Calculated properties

We ran HISS on interstitial O near the interface of SiO₂ with the polar 4H-SiC faces, (0001) and (000-1) (SiO₂/4H-SiC interface 1 (Si face, (0001)), 7.2 Å into the 4H-SiC, bonded to 1 C and 2 Si for q = +2, to 4 Si for q = -2) (remark: one site in one model; a metastable level in HSE06; the same calculation in HSE06 missed its lab check) and found that its (-1/-2) charge transition level above the VBM of 4H-SiC is 1.14 eV.
When a near-interface oxygen interstitial in Al₂O₃/4H-SiC(0001) (interface 2, 4H-SiC(0001̄) (C face) against a-Al₂O₃, site 5.2 Å into the Al₂O₃, nearest neighbours 2 Al for charge 0 and 3 Al for charge -2) is calculated with HISS (remark: one site in one model; a metastable level in HSE06; the defect moves or rebonds away from this site; the same calculation in HSE06 missed its lab check), the (0/-1) charge transition level above the VBM of 4H-SiC is 1.45 eV.